* cation-codoped polar orthorhombic HfO2 containing Al (6.25% of cation sites) and Mo (3.12% of cation sites), no applied stress, one quasirandom Hf29Al2MoO64 supercell, single-domain homogeneous reversal by way of the T phase (P4_2/nmc): r2SCAN+rVV10 (remark: this method missed its lab check; the tetragonal structure is distorted; real films switch at far lower fields) intrinsic coercive field from the path's steepest slope (forward) 16.7 MV/cm, intrinsic coercive field from the path's steepest slope (backward) 11.4 MV/cm
* amorphous InGaO_x (In/Ga = 3/1), O atom (bonded to 4 In at 2.13 to 2.31 Å), quenched structure 7, no defects: LAK on r2SCAN geometries (remark: such values missed their lab check; a learned potential made the glass; the sign means little, as η is near 1) quadrupole coupling C_Q of ¹⁷O -1.76 MHz
* acid dissociation [Hg(NO3)(H2O)5]⁺ ⇌ [Hg(NO3)(OH)(H2O)2] + 2 H2O + H⁺ in water, ligand, in any protonation state: nitrate: DLPNO-CCSD(T)/CBS//B3LYP-D4 plus ωB97M-V/SMD solvation with no outer waters and a literature proton hydration energy (remark: the same calculation in ωB97M-V/SMD missed its lab check; the method's mean absolute error on like measurements is 4.4 log units) pKa at 25 °C -5.3
* a-Al2O3 with OH coverage of 7.2 nm⁻², C atom (in a molecule with no bond to the surface; bonded to 2 C and F; one of 2 alike) of intact adsorbed hexafluorobutadiene, coverage = 0.90/nm2: HSE06 ΔSCF on r2SCAN+rVV10 geometries (remark: its lab check passed, but had no case like this; one small patch, and a learned potential made the glass; the surface is metastable, as it has a lower form) core-level C 1s binding energy (from the vacuum level of the adsorbate-free surface, calibrated to one measured line) 292.91 eV
* GeSe glass, reaction Ge-Se + HF → Ge-F + H-Se of one molecule with one Ge-Se bond, at one typical 2.4 Å bond of the attacked GeSe4 unit, leaving Se shared by 2 Ge with a bond angle of 98°, transition-state values: r2SCAN+rVV10 (remark: a learned potential made the glass; the highest of 2 saddles) Bader charge of the attacked Ge 1.10 e, Bader charge of the leaving Se -0.32 e, Bader charge of the molecule's F -0.76 e, Bader charge of the transferred H 0.25 e
* amorphous indium gallium zinc oxide with an atomic ratio of In:Ga:Zn = 2:1:2, nearest metal to an H on metal at an O vacancy holding one H (charge -1; with two electrons trapped on metals): HSE06 ΔSCF on r2SCAN geometries (remark: not checked against measurements; a learned potential made the glass; some sites may ionize in a larger cell; most sites are probably less stable than at charge +1) scatter (1σ) of the core-level Zn 2p binding-energy shift (over 7 sites where that is Zn) 0.18 eV
* Si–O bond-breaking step in the wet etching of SiO2 (modeled by the Si(OH)F2-OSi(OH)3 cluster) by aqueous HF with H3PO4, associative reaction path, 1 M etchant as a preformed complex, 3 added explicit waters: LC-ωPBE-D3(BJ)/SMD//B3LYP-D4 (remark: this method missed its lab check; the change with temperature is unreliable) log10 of the Eyring rate per bond in s⁻¹ (80 °C, 1 mol/L of preassociated etchant) 4.8, log10 of the Eyring rate per bond in s⁻¹ (160 °C, 1 mol/L of preassociated etchant) 4.2
* Mg3CdTe4 in P-43m, Si on Te's site, an ordered alloy: r2SCAN+rVV10 with HSE06 band edges (remark: a further charge may be stable) lowest stable charge -2 e
* the intermediate in the aqueous cleavage of the Si-N bond of Si(NH2)(OH)2-NH2 (a cluster model of silicon nitride) by H3PO4 with H3O⁺, 3 further explicit waters, etchant at 1 mol/L, its parts already together, associative path; at this point: adduct: B3LYP-D4/C-PCM Si-N distance (bond to the leaving group) 1.939 Å
* zircon-type hafnium orthosilicate, hafnium-site titanium complexed with the hafnium vacancy, ground-state configuration in each charge state: HSE06 (remark: not checked against measurements) lowest principal value of the elastic dipole (positive if it expands the crystal) (charge 0) -10.0 eV, middle principal value of the elastic dipole (positive if it expands the crystal) (charge 0) -2.3 eV, highest principal value of the elastic dipole (positive if it expands the crystal) (charge 0) 1.9 eV
* bare (0001)-oriented ruthenium surface, C atom (in C5H16NSi2; bonded to 3 H and Si; one of 5 alike) of reacted SiMe3(NHSiMe3) (split into C5H16NSi2 (on Ru) and CH3 (on Ru)), coverage = 0.99/nm2: PBEsol ΔSCF on r2SCAN+rVV10 geometries (remark: not checked against measurements; other products may be lower) core-level C 1s binding-energy shift (relative to C bonded to 3 H and Si in gaseous SiMe3(NHSiMe3), after adding the adsorbate-free surface's work function) -0.55 eV
* shorted capacitor of tetragonal (P42/nmc) Hf0.5Zr0.5O2 (100) between O-ended RuO2(100) electrodes, 8 cation planes thick, ordered alloy, clamped to the polar phase's lattice, pseudocubic indices, fourfold axis in the plane along the polar phase's long axis, rutile RuO2 strained to fit the film, abrupt single-domain model: PBEsol with a finer k-mesh on r2SCAN+rVV10 geometries (remark: not checked against measurements; an electrode reconstructed; an energy is sensitive to spin; the reference film became distorted at an interface) energy relative to the same capacitor with a polar film -8 meV per formula unit
* near-interface V_O, SiO2 on Si-strained Si0.75Ge0.25(110), 0.1 Å into the Si0.75Ge0.25 from interface 1, total charge 0, reaction: Si-Si + H2O → Si-OH + H-Si: HSE06 (remark: one path at one site in one model; an end point may not be fully relaxed; not checked against measurements) forward barrier 1.49 eV, reverse barrier 2.01 eV, reaction energy (final less initial state) -0.51 eV
* an N vacancy near the interface of Si3N4 on the polar faces of GaN, 3.9 Å into the GaN from interface 1, the Ga face, (0001), of GaN against Si3N4: r2SCAN (remark: one site in one model; one charge is only metastable; the same calculation in HSE06 missed its lab check) transition level above valence band of GaN (+3/+2) -0.06 eV, transition level above valence band of GaN (+3/+1) -0.08 eV, transition level above valence band of GaN (+2/+1) -0.09 eV, transition level above valence band of GaN (0/-1) 2.51 eV
* the reaction SiCl* → Cl* + Si* on Si-terminated tetragonal WSi2(112) precovered with 14.5 Si per nm², 1.24 nm² cell: harmonic transition-state theory on r2SCAN+rVV10//rev-vdW-DF2 (remark: the same calculation in rev-vdW-DF2 missed its lab check on clean surfaces' barriers; the surface itself rearranges; the search may have missed a lower arrangement of the layer) log10 of the backward rate constant in s⁻¹ (300 °C, per site at unit coverages) 1.5
* c-indium sesquioxide, indium-site gallium complexed with oxygen-site nitrogen, charge +3, spin 1, on the In site with 6 O at a mean 2.19 Å, about C1 symmetry, nucleus: In with 5 O at 2.08 to 2.17 Å, 2.9 Å from the atom with the most spin: r2SCAN on HSE06 geometries (remark: the ground state is unsure) quadrupole coupling eQVzz/h of ¹¹⁵In 301 MHz, net spin on the atom (in its Voronoi cell) 0.009 electrons
* titanium disilicide in Cmcm, No. 63, silver diffusing by the vacancy mechanism, substituting for Si, with an Si vacancy partner, cell setting a < c < b: optB86b-vdW on r2SCAN geometries (remark: not checked against measurements) solute-vacancy binding energy (positive if they attract) -0.16 eV
* amorphous In-Zn oxide (In:Zn = 5:1), O atom (bonded to 3 In and 1 Zn; 2.60 Å from the defect) at an O vacancy holding two H (charge 0; as two H on metals; the missing O was bonded to 3 In; nearest metals In at 2.0 Å, In at 2.3 Å, In at 2.5 Å, Zn at 2.9 Å and In at 3.4 Å): LAK on r2SCAN geometries (remark: such values missed their lab check; a learned potential made the glass) quadrupole coupling C_Q of ¹⁷O 0.94 MHz
* a C vacancy with added 2 H near the interface of nitrided SiO2 on the polar faces of 4H-SiC, 3.8 Å into the 4H-SiC from interface 1, the Si face, (0001), of 4H-SiC against nitrided SiO2: TASK (remark: one site in one model; a metastable level in HSE06; the same calculation in HSE06 missed its lab check) transition level above valence band of 4H-SiC (0/-1) 2.85 eV, transition level above valence band of 4H-SiC (-1/-2) 2.61 eV
* initially bare CoSi2(111), ending in a Si-Co-Si trilayer, after adsorbing 8.2 I per nm², 1.10 nm² cell: r2SCAN+rVV10 (remark: from a provisional projection) mean ICOHP of the intact back bonds to Si before the modification (surface Co bonded to 1 I of the added atoms) -2.06 eV, mean ICOHP of the intact back bonds to Si after the modification (surface Co bonded to 1 I of the added atoms) -1.93 eV
* 2H-MoTe2:Zr (P63/mmc, [Zr] = 5.4×10²⁰ cm⁻³, 4.17% of Mo sites), bulk, supercell with neutral dopants, fixed undoped r2SCAN+rVV10 lattice, Wyckoff site symmetry mm2, spin-orbit coupling omitted: LAK on r2SCAN+rVV10 geometries (remark: not checked against measurements; another form is close in energy, and other methods may prefer it; the valence band edge is ill-defined) shift on doping of the fourth-lowest level into which the valence band edge splits (minority spin) 0.312 eV, spectral weight of the fourth-lowest level into which the valence band edge splits (minority spin) 41 %
* W on Ga's site with added H near the interface of amorphous HfO2 on amorphous InGaZnO4, 6.1 Å into the amorphous InGaZnO4 from interface 1: HISS (remark: one site in one model; includes a wider rearrangement of the stack; an unsure charge correction; not checked against measurements) binding energy (positive if bound) relative to a free H atom (charge +3 before and after) 2.37 eV, binding energy (positive if bound) relative to a free H atom (Fermi level at the VBM of amorphous InGaZnO4) 6.13 eV, binding energy (positive if bound) relative to a free H atom (Fermi level at mid-gap of amorphous InGaZnO4) 4.36 eV, binding energy (positive if bound) relative to a free H atom (Fermi level at the CBM of amorphous InGaZnO4) 2.58 eV
* Al(CH3) adsorbed on Al/Rh-terminated RhAl(110) precovered with 6.9 Al(CH3) per nm², 1.01 nm² cell: rev-vdW-DF2 (remark: this method missed its lab check on clean surfaces) formation energy (against Al(s), CH4(g) and H2(g)) 0.03 eV, change in adsorption energy from the clean surface (positive if weaker) 0.99 eV
* TS1 structure for attack of HF on Si(OH)3-Ge(GeH3)3 (a molecular model of SiGe) leading to Si–Ge cleavage in water, 3 further explicit waters, etchant at 1 mol/L, associative path; at this point: Si-F forms and 2 H transfers: B3LYP-D4/C-PCM Si-Ge distance (bond to the leaving group) 2.405 Å, magnitude of the imaginary frequency 405 cm-1, Si-F distance (forming bond) 1.899 Å, angle between the forming bond and the bond to the leaving group 86 degrees
* 4H-carborundum in P63mc, No. 186, silicon-site vanadium complexed with the carbon vacancy, on the hexagonal C and hexagonal Si sites, magnetic moment 1 μB in the +2 charge state and 2 μB in the +1 state, metastable configuration at charge +2: DD-r2SCAN (remark: such values missed their lab check) relaxation energy (charge +2, from the geometry of charge +1) 0.35 eV, Huang Rhys factor (charge +2, from the geometry of charge +1) 6.2, effective phonon energy (charge +2, along the +2/+1 configuration coordinate) 47 meV, relaxation energy (charge +1, from the geometry of charge +2) 0.36 eV, Huang Rhys factor (charge +1, from the geometry of charge +2) 6.4, effective phonon energy (charge +1, along the +2/+1 configuration coordinate) 48 meV
* SiH2CH3 on MnP-type RhSi(011) (axes b < a < c), Si termination, precovered with 20.2 Rh per nm², simulation cell of 1.58 nm² in the surface plane: r2SCAN+rVV10//rev-vdW-DF2 (remark: the same calculation in rev-vdW-DF2 missed its lab check on clean surfaces) formation energy (against CH4(g), SiH4(g) and H2(g)) -2.88 eV, change in adsorption energy from the clean surface (positive if weaker) -1.74 eV
* the reaction Mo((CH3)3CN)(N(CH3)2)2* → Mo((CH3)3CN)(N(CH3)2)* + N(CH3)2* on Mo/Si-terminated tetragonal MoSi2(110): RPBE//rev-vdW-DF2 (remark: this method puts whole depositions too far uphill) reaction energy (each species adsorbed separately) -0.18 eV
* zinc-blende AlAs in F-43m, O on As's site next to a vacancy of Al, charge -2, atom: O with 3 Al at 1.91 Å, part of the defect: r2SCAN Bader charge of O (ground state) -1.72 e
* GaN (P63mc) with Ca on 6.25% of the Ga sites (2.7×10²¹ cm⁻³), periodic array of neutral dopants, at the undoped r2SCAN lattice, no spin-orbit coupling: r2SCAN (remark: not checked against measurements; one dopant per cell can't show mixed charge states) number of free carriers per dopant in the host's bands 0.00
* reaction Ti(CH3)2Cp2(g) + 11 AlH3(N(CH3)3)(g) → Al3Ti(s) + AlCp(g) + 7 AlH2(CH3)(g) + 11 N(CH3)3(g) + 9/2 H2(g): r2SCAN+rVV10//rev-vdW-DF2 (remark: this method missed its lab check, putting depositions too far uphill) electronic reaction energy 5.84 eV, reaction free energy with each gas at 1 bar (200 °C) -3.12 eV, reaction free energy with each gas at 1 bar (300 °C) -4.91 eV, reaction free energy with each gas at 1 bar (400 °C) -6.70 eV
* amorphous Si2N2O surface with 1.7 NH2/nm², 3.4 OH/nm² and 3.4 NH/nm², etch step (*NH)2(*O)Si(OH) + HF(g) + H2O(g) → (*NH)(*O)SiF(OH) + *NH2 + H2O(g) (HF breaking the Si-N back bond, with H2O as the proton's relay), Si site with initial bond lengths Si-O 1.62, 1.66 Å and Si-N 1.70, 1.73 Å, breaking the 1.73 Å bond, 1.18 nm² cell: transition-state theory on rev-vdW-DF2//r2SCAN+rVV10 (remark: r2SCAN+rVV10 missed its lab check on barriers; a higher saddle may lie on the way; its edge-sharing tetrahedra may be unusually reactive; one patch of a glass that a learned potential made; one site of one small amorphous model; the surface is metastable, as it has a lower form) log10 of the rate constant of crossing the barrier in s⁻¹ (from the adsorbed state, 25 °C) -10.3, log10 of the rate constant of crossing the barrier in s⁻¹ (from the adsorbed state, 250 °C) -1.3, log10 of the rate constant of crossing the barrier in s⁻¹ (from the adsorbed state, 600 °C) 3.3
* ZnF2 (110) surface, ligand transfer F* + SiHCl(CH3)2 → H* + SiFCl(CH3)2, which hands H to a top Zn atom (originally bonded to 5 F), lateral cell area of 1.65 nm²: rev-vdW-DF2//r2SCAN+rVV10 (remark: r2SCAN+rVV10 missed its lab check on barriers; a lower path may exist; the barrier may be largely the molecule's release from another site) activation barrier (from the adsorbed state) 1.26 eV, transition-state energy (relative to the separated reactants) 0.31 eV, reverse barrier (from the adsorbed products) 1.44 eV